First-principles data

At the PBE level, Ru3Co2Al5 in P2/m (+1% [100] uniaxial strain) shows a longest Al–neighbour distance in the first coordination sphere of 3.050 angstrom and an average strain perpendicular to the loading direction of -0.275 %.

At the PBE level, In2Al3P2As3 in Cm (+0.8% uniaxial strain along [001]) shows a longest Al–neighbour distance in the first coordination sphere of 2.497 angstrom and an average strain perpendicular to the loading direction of -0.164 %.

According to PBE, Mn2AlSb in P21 (+1% [001] uniaxial strain) has a longest Al–neighbour distance in the first coordination sphere of 3.137 angstrom and an average strain perpendicular to the loading direction of -0.248 %.

At the rev-vdW-DF2 level, CuAlSe2 in Amm2 shows a longest Al–neighbour distance in the first coordination sphere of 2.616 angstrom.